{"compound": "NaRaIrH6", "space_group": "F-43m", "method": "DFT (r2SCAN)", "calculated energy gap [eV]": 3.5}